Calculated properties

Ba2SnPbO6 [Fm-3m] by rev-vdW-DF2 (remark: doubtful: the cell and its end members may not have kept one structure) -> energy of mixing from BaSnO3 and BaPbO3 in the Pm-3m structure 1.811 meV/atom
Pb2HfTiO6 [Imm2] by GGA-PBEsol -> hole mass (harmonic mean over directions) 1.177 m_e, shear modulus (Hill average) 48.76 GPa, Young's modulus (Hill average) 128.3 GPa, Poisson's ratio (Hill average) 0.316, longitudinal speed of sound in a polycrystal 4.557 km/s
RbNa2Sc3Se6 [Cm] by PET-OMat-S (machine-learned potential) -> formation energy -1.5 eV/atom
MgCdSn2Bi4 [I-4] by r²SCAN -> lowest optical phonon at the zone centre (negative if imaginary) 21.95 cm⁻¹
TaWRu6 [P4/mmm] by PET-OMAD-S (machine-learned potential) -> formation energy -0.1 eV/atom
Nb2Ag [P4/nmm] by MACE-MPA-0 (machine-learned potential) -> elastic constant C44 49.32 GPa, Poisson's ratio (Hill average) 0.338, longitudinal speed of sound in a polycrystal 4.524 km/s, transverse speed of sound in a polycrystal 2.239 km/s, elastic Debye temperature 284.1 K
LaScPt2Zn [I-4m2] by r2SCAN+SOC -> volume 21 Å³/atom
Pb3SiO8 [Immm] by r2SCAN+rVV10 -> formation energy -1.4 eV/atom
Pb4S3Se [Pmmn], with the lattice vectors of Hg4S3Se by GGA-PBEsol (remark: without LO-TO splitting) -> highest zone-center phonon frequency 233 cm-1
YInW2O8 [P-3m1] by r²SCAN -> formation energy -2.5 eV/atom
KNaS2O5 [P2_1/m] by GGA-PBEsol (remark: doubtful) -> hole mass (harmonic mean over directions) 9.100 m_e
Co3GaAl2 [P4/mmm] by r2SCAN-L -> formation energy -0.5 eV/atom
CsSnGaF6 [P1] by HSE -> mean electron effective mass 0.85 m_e
Zr2VFe3 [R-3m] by GGA-PBEsol -> transverse speed of sound in a polycrystal 2.723 km/s, elastic Debye temperature 378.1 K
NaNbO3 [P4mm] by GGA-PBEsol (remark: without LO-TO splitting) -> highest zone-center phonon frequency 644 cm-1
BaLaI5 [C2/c] by PET-MAD-S 1.6 (machine-learned potential) -> volume 41 Å³/atom
BaPb3S4 [Cmmm], +0.8% strain applied along the [010] axis by GLLB-SC -> computed smallest direct gap 1.931 eV
Pt5S3Se5Te2 [P3m1], biaxially strained by -3% in the (0001) plane, cell otherwise fixed by HSE06+D3(BJ) (remark: doubtful: it relaxed to a cell whose proportions differ from the given one's by over 8%) -> computed band gap 0.0 eV
LaAgMo2O8 [I-4], 15 GPa by r²SCAN -> static dielectric constant 14
Sc2TiSe4 [Cmmm] by PET-OMat-S (machine-learned potential) -> bulk modulus 62 GPa
PdCuZn2 [Fm-3m] by HSE -> density of states within about 0.2 eV of the Fermi level 0.254 states/eV per atom, mean Fermi velocity 13.54 10⁵ m/s
ScTiZr6Cu4 [I4mm] by HSE -> volume 19 Å³/atom
Pt2Pd2Mg [Immm] by HSE12 -> density of states within about 0.2 eV of the Fermi level 0.371 states/eV per atom
Zn5Se3Te2 [R3m] by LDA -> hole mass (harmonic mean over directions) 0.164 m_e
Ba2GaO3Cl [P4/nmm] by GGA-PBEsol -> hole mass (harmonic mean over directions) 1.711 m_e, shear modulus (Hill average) 37.09 GPa, Young's modulus (Hill average) 94.45 GPa, elastic constant C11 125.7 GPa, elastic constant C12 82.57 GPa
Cd2OTe [Pnma] by GGA-PBEsol -> shear modulus (Hill average) 8.84 GPa, Young's modulus (Hill average) 25.26 GPa, Poisson's ratio (Hill average) 0.428, longitudinal speed of sound in a polycrystal 3.190 km/s, transverse speed of sound in a polycrystal 1.132 km/s, elastic Debye temperature 136.3 K
CsRb2InBr2Cl2 [P2/m] by r2SCAN+rVV10 -> volume 38 Å³/atom
LaTeBr [P4/nmm] by HSE -> volume 31 Å³/atom
Nb3Zn [Pm-3m], with the lattice vectors of Zr3Zn by SCAN -> computed band gap 0.0 eV
Ca2OBrI [C2/m] by GGA-PBEsol -> volume 27 Å³/atom
Au4AgIn [C2/m], +1.6% strain applied along the [001] axis by r²SCAN -> longest distance from Ag to its first shell of neighbours 3.003 Å, mean transverse strain -0.745 %
NaAlSnTeSe3 [P1], 6 GPa by r2SCAN+D3(BJ)-ATM -> computed band gap 2.0 eV